reaction Ru(cymene)(chd)* + O* → Ru(cyclo[C(C(CH3)2)CHCHC(CH3)CHCH])(chd)* + OH* on Ru(0001) precovered with 5.0 O per nm², 1.59 nm² cell, chd: 1,3-cyclohexadiene, cymene: p-cymene; harmonic transition-state theory on RPBE//rev-vdW-DF2 (remark: may be too fast, as any rise to the separated fragments isn't counted); log10 of the forward reaction rate per site in s⁻¹ at unit coverages and 200 °C: -12.0; log10 of the forward reaction rate per site in s⁻¹ at unit coverages and 300 °C: -7.5; log10 of the forward reaction rate per site in s⁻¹ at unit coverages and 400 °C: -4.4
cubic Fe in Im-3m, #229, cleavage along a (100) plane doped with Al at Fe sites, 3.22 Al atoms/nm² (1 per 4 primitive surface cells), charge-neutral supercell, cleaved between atomic layers 1.39 Å apart; RPBE on rescaled PBEsol geometries (remark: the same calculation in PBEsol missed its lab check); change in relaxed work of separation per Al atom (bulk-to-surface segregation energy, negative if embrittling): -0.64 eV; change in relaxed work of separation ΔW_sep/W_sep,0 relative to the pure crystal: -7.1 %
4H-SiC, Ta_C, polytype 4H, site C(k), defect charge +3, Ta off-site after relaxation, similar to interstitial + adjacent vacancy; PBEsol (remark: from a small supercell, whose images affect the defect strongly); interatomic distance between Ta and the closest of the carbon atoms neighboring it or its unrelaxed position: 2.10 Å; longitudinal spring constant between tantalum and its nearest carbon atom among the neighbors of its relaxed and initial positions: 13.1 eV/Å²; tantalum–carbon separation (2nd–3rd closest C atoms neighbouring Ta or its initial position): 2.12 Å; longitudinal force constant between Ta and each of the 2nd to 3rd nearest C atoms neighboring it or its starting site: 11.7 eV/Å²; length of each of the 2 shortest Ta–Si contacts, counting neighbors of Ta and of its unrelaxed position: 2.34 Å; k_stretch(Ta–Si) for the 2 nearest Si neighbouring Ta or its starting site: 17.5 eV/Å²
non-crystalline SiOₓ of composition x = 1.5 (Si44O66 cell), reaction Si-O + H2 → Si-H + H-O of one molecule with one Si-O bond, for a single 1.66 Å bond selected for its low transition-state energy, attacked Si coordinated by 2 O and 2 Si, leaving O by 2 Si, Si–O–Si angle 147°; PBE0-D3(BJ) on r2SCAN+rVV10 geometries (remark: barely checked against measurements; the glass is a bond-switching model; probably about 0.2 eV too low, to judge by coupled cluster on molecules); transition-state energy relative to the gas-phase molecule and pristine glass: 1.78 eV; barrier to reaction from the molecule's energetically most favourable state beside the bond: 1.94 eV
amorphous indium gallium zinc oxide with an atomic ratio of In:Ga:Zn = 1:2:1, O atom (neighbours Ga at 1.91 Å (which has 5 O), Ga at 2.14 Å (3 O), In at 2.16 Å (5 O), In at 2.26 Å (5 O); 3.78 Å from the defect) at an O vacancy holding one H (charge 0; as H on metal; the missing O was bonded to 2 Ga and 1 Zn; nearest metals Ga at 1.7 Å, Ga at 1.9 Å, Zn at 2.6 Å, Ga at 3.0 Å and Ga at 3.2 Å); r2SCAN (remark: not checked against measurements; a learned potential made the glass; it may ionize in a larger cell; this form is never the stable one in HSE06); Fermi contact coupling A_iso of ¹⁷O: -75.6 MHz; ¹⁷O HFC tensor principal value of least magnitude: -67.9 MHz; oxygen-17 principal hyperfine parameter A of intermediate magnitude: -68.0 MHz; ¹⁷O HFC tensor principal value of greatest magnitude: -90.8 MHz
bare Ta(110), N atom (in N2; bonded to N, and to 3 Ta of the surface; one of 2 alike) of reacted N2O (split into N2 (on Ta) and O (on Ta)), coverage 0.81 per nm²; r2SCAN on r2SCAN+rVV10 geometries (remark: other products may be lower); N Bader charge (ground state): -0.93 e; Bader charge on N in the core-hole state, including the charge of the hole: -0.91 e; number of electrons gained by the adsorbate on core-hole formation from Bader analysis, which overestimates the charge transfer: 0.81; range of initial-state N 1s core-level shifts among like atoms (max − min): 0.08 eV
cubic indium antimonide InSb in F-43m, #216, sheared along [1-10] on (111), cell otherwise free to relax; RPBE; true stress in shear at 35% strain: 2.70 GPa
tungstenite (WS2) in P63/mmc, #194, (N_S + C_S) complex, 2H polytype, at the measured lattice, charge -1, C3v symmetry, local vibrational mode: the 3rd highest of 4, 2-fold degenerate; r2SCAN; harmonic wavenumber: 656 cm^-1; harmonic frequency from the reduced set of displacements used to compare functionals: 658 cm^-1; localised-mode wavenumber in the harmonic approximation for ¹⁵N rather than ¹⁴N on the defect's N site: 634 cm^-1
θ-Al2O3, Mg_Al, charge +1, spin 1, on the Al site with 6 O at a mean 1.93 Å, about Cs symmetry, nucleus: Al with 4 O at 1.73 to 1.83 Å, 1.83 Å from the atom with the most spin, mean of 2 alike; HSE06 (remark: the isotropic part lacks core polarization); a_iso(²⁷Al): -11.2 MHz; ²⁷Al dipolar hyperfine coupling b (A∥ = a_iso + 2b): 0.63 MHz
rutile GeO2 (P42/mnm) with Mo at 4.17% of the Ge positions and a dopant density of 1.5 × 10²¹ /cm³, neutral dopants arranged periodically, fixed undoped r2SCAN cell, without spin-orbit interaction; HSE06 on r2SCAN geometries (remark: not checked against measurements); ⟨E⟩ − E_VBM of the lowest minority-spin Mo d conduction-band level: 4.89 eV; minimum energy of the lowest spin-minority Mo d level in the CB, measured from the valence band maximum: 4.77 eV; lowest minority-spin Mo d CB resonance, upper edge above Ev: 5.04 eV; occupancy of the lowest Mo d level in the conduction band, minority spin: 0.0 %; Mo-projected weight of the lowest spin-minority Mo d state in the conduction band: 77 %
near-interface V_N, Si3N4 on the polar faces of GaN, d = 3.9 Å into GaN, interface 1: Ga-polar GaN(0001)/Si3N4; HSE06 (remark: one site in one model; shallow levels aren't counted); most stable defect charge state with the Fermi energy at the valence-band maximum of GaN: 3 e; favored charge state under n-type-limit conditions, EF = EC of GaN: -1 e
interstitial O in amorphous InGaZnO4, charge -2, as an oxide ion, with O bonded to Ga at 1.81 Å, Zn at 1.90 Å, Zn at 1.96 Å; r2SCAN (remark: a learned potential made the glass); maximum harmonic wavenumber ν̃_max of the defect atoms, host held fixed: 677 cm^-1; Bader charge on that O atom: -1.32 e
amorphous indium gallium zinc oxide with an atomic ratio of In:Ga:Zn = 1:1:4, Zn atom (bonded to 3 O; to 4 O without the defect; 2.06 Å from the defect) at an O vacancy (charge 0; the missing O was bonded to 3 Zn; nearest metals Zn at 1.6 Å, Zn at 1.7 Å, Zn at 2.1 Å, Zn at 3.0 Å and Zn at 3.0 Å); r2SCAN (remark: not checked against measurements; a learned potential made the glass; with the core hole its sign may differ); Zn 1s XPS binding energy shift (initial-state approximation) referenced to the mean of all Zn sites in the defect-free film: 0.60 eV; initial-state Zn 1s core-level binding energy shift relative to the same atom in the defect-free structure: 1.01 eV
O vacancy with added 2 F near the interface of SiO2 on the polar faces of 4H-SiC, in a-SiO2 3.1 Å from interface 1, the Si-face 4H-SiC(0001)/a-SiO2 interface; HSE06 (remark: one site in one model; its depth differs with its charge; not checked against measurements); binding energy of 2 F relative to free atoms (positive = bound), in charge state 0 before and after: 11.18 eV; binding energy (positive if bound) relative to 2 free F atoms (Fermi level at the VBM of 4H-SiC): 9.92 eV; binding energy (positive if bound) relative to 2 free F atoms (Fermi level at mid-gap of 4H-SiC): 11.18 eV; binding energy (positive if bound) relative to 2 free F atoms (Fermi level at the CBM of 4H-SiC): 11.18 eV
polar orthorhombic (Pca21) ZrO2 with Y on 6.25% of the cation sites and V on 6.25% of the cation sites, unstressed, disorder represented by a single Zr28Y2V2O64 quasirandom cell; r2SCAN (remark: not checked against measurements; the polar phase is strongly distorted); mean high-frequency relative permittivity: 5.10
cubic aluminum arsenide AlAs in F-43m, #216, Al knock-on, PKA coordinated by 4 As, 144-atom supercell, 0 K, recoil about 3° off [110] and 38° from the direction to a bonded neighbor, impact parameter 0.2 Å with the Al atom 4.0 Å ahead, single trajectory, PKA energy 11.9 eV; r2SCAN molecular dynamics; PKA displacement magnitude Δr(t = 37.33 fs): 2.46 Å; PKA displacement magnitude Δr(t = 53.33 fs): 3.15 Å; PKA displacement magnitude Δr(t = 82.07 fs): 3.77 Å; PKA displacement magnitude Δr(t = 120.8 fs): 4.34 Å; PKA displacement magnitude Δr(t = 183.79 fs): 4.96 Å; PKA displacement magnitude Δr(t = 271.44 fs): 5.09 Å
reaction AlH3(N(CH3)3)* → AlH3* + N(CH3)3* on Mo(110) precovered with 2.9 (CH3)3CN per nm², slab cell with a surface area of 1.75 nm²; rev-vdW-DF2 (remark: this method missed its lab check on clean surfaces' barriers; only an estimate, as no saddle converged); transition-state energy relative to the gas-phase reactant: -1.43 eV
interstitial H atom located within the sheet of suspended monolayer GaSe; HSE06 (remark: such sites, shapes and spins missed their lab check); total magnetic moment (spin only) in charge state -1: 0.0 μB; nearest-neighbor distance of the H atom (to Ga) in the -1 charge state: 1.72 Å; Bader charge of the H atom in charge state -1: -0.50 e
monoclinic HfO2, (H_i + Sc_Hf) complex, charge 0, atom: Hf with 7 O at 2.04 to 2.24 Å, 2.7 Å from the defect; r2SCAN; net Bader charge on Hf in the ground state: 2.65 e; defect-induced change in the Bader charge on hafnium: 0.00 e
AlF3 adsorbed on Al-terminated NiAl(100); detailed balance with unit sticking on rev-vdW-DF2 (remark: this method missed its lab check on binding energies); log10 k_des(200 °C) in s⁻¹: -11.7; log10 k_des(300 °C) in s⁻¹: -6.8; log10 k_des(400 °C) in s⁻¹: -3.3
cubic nickel silicide NiSi2 in Fm-3m, #225, randomly distributed Cu_Si substitutional defects, 5.8 defects per 100 lattice sites, i.e. 9% of the Si sublattice; r2SCAN on PBEsol geometries; estimated relative weight of Ni states in the Fermi-level PDOS: 60 %; estimated relative weight of Si states in the Fermi-level PDOS: 30 %; estimated relative weight of Cu states in the Fermi-level PDOS: 10 %
substitutional Mo on the Co site at the coincidence-site interface of Si-terminated CoSi2(111) and elemental Ru(0001), 1 solute per 0.86 nm², 7:13 surface unit cell match, twist angle 5.2°, Ru strain 2% and 2%; PBEsol (remark: the same calculation in r2SCAN missed its lab check; an idealized interface, with no sites tried inside the Ru; the conductor would break within itself first); Rice-Wang ΔW_sep per solute, solute retained on the cleaved CoSi2 surface (< 0 embrittling): 1.08 eV
wurtzite GaN in P63mc, #186, (Fe_Ga + B_Ga) complex, charge 0, spin 5/2, about C1 symmetry, nucleus: Fe with 4 N at 1.95 to 2.02 Å, part of the defect and with the most spin; r2SCAN on HSE06 geometries; net unpaired spin inside the atomic Voronoi polyhedron: 3.995 electrons
an intermediate of the gas-phase ligand exchange MoBr4 + Al(CH3)3 → Mo(CH3)Br3 + Al(CH3)2Br, triplet, with both the old and the new bonds; ωB97X-V; Mo–Br distance (bond broken in the reaction): 2.79 Å; bond order (Mayer) of the Mo–Br bond broken on going from reactants to products: 0.53; Al–C distance (bond broken in the reaction): 2.11 Å; bond order (Mayer) of the Al–C bond broken on going from reactants to products: 0.53; Mo-C bond distance (bond that forms during the reaction): 2.28 Å; MBO(Mo–C) for the bond formed during the reaction: 0.70
NiSi in Pnma, Hf migration by the vacancy mechanism, on Ni's site, paired with a vacancy of Ni, axes b < a < c, rich limits set by the pure elements or spontaneous vacancies, ignoring other compounds; PBEsol on r2SCAN geometries (remark: the same calculation in r2SCAN missed its lab check; an upper bound; diffusion in real samples may be far faster); diffusion activation energy at the equilibrium vacancy concentration under Ni-rich conditions: 3.49 eV; diffusion activation energy at the equilibrium vacancy concentration under Si-rich conditions: 2.31 eV
β-Ga2O3 in C2/m, Si on Ga's site next to interstitial O, charge -1, at a 4-fold site of Ga, C1 symmetry; r2SCAN (remark: the structure may be metastable in r2SCAN); mean separation of the defect's silicon atom from 4 neighbouring oxygen atoms: 1.719 Å; d_min(O–Si) at the defect: 1.696 Å; total spin magnetic moment: 0 μB
Rh_3 supported on CH3-passivated Si(111), every top-layer Si atom capped by a single CH3, unreacted with the surface; r2SCAN+rVV10 (remark: this method missed its lab check; may include a change of the surface itself; an atom lies within the surface; the lowest form lies wholly beneath the top layer; the two forms lie at unlike depths, so it's no preference of shape; the flat form may be barely stable, or a saddle; the flat form isn't level); energy of the non-flat (heaped or upright) geometry referenced to the flat-lying geometry: 8.57 eV
Mg2 cluster adsorbed on clean InP(110), most stable flat-lying geometry; r2SCAN+rVV10 (remark: the flat form isn't level); shortest Mg-Mg internuclear distance in the cluster: 3.12 Å; nearest-neighbor distance to a surface P atom: 2.45 Å; net Bader charge of the cluster: 3.11 e; Σm_Hirshfeld over the cluster atoms (spin only): 0.0 μB; adhesion energy relative to the free cluster frozen in its supported geometry (positive = bound): 3.07 eV
cubic Ir in Fm-3m, #225, randomly distributed Ge_Ir substitutional defects, 12.0 defects per 100 lattice sites, static lattice, directionally averaged; PBEsol + Kubo-Greenwood; ρ0: 55.8 μΩ·cm; concentration-normalised residual resistivity of the defects: 4.6 μΩ cm per % of sites
cubic BN in F-43m, #216, Ni_B, M_tot = 2 μ_B at q = -1, M_tot = 1 μ_B at q = -2; DD-r2SCAN (remark: such values missed their lab check); FWHM at 0 K of the luminescence from hole capture by a centre of charge -2: 0.52 eV
one HCl molecule on free-standing monolayer 1H-MoS2 with a hole of one ring (three Mo and three S columns), dissociatively chemisorbed; rev-vdW-DF2 on r2SCAN+rVV10 geometries (remark: one such state, which may not be the lowest); total spin magnetic moment: 0.00 μB
zinc-blende GaAs in F-43m, Mn on Ga's site, charge 0, spin 2, about C3v symmetry; PBEsol on HSE06 geometries; integrated spin density summed over all As sites: -0.32 electrons; integrated spin density summed over all Ga sites: 0.14 electrons; integrated spin density summed over all Mn sites: 4.18 electrons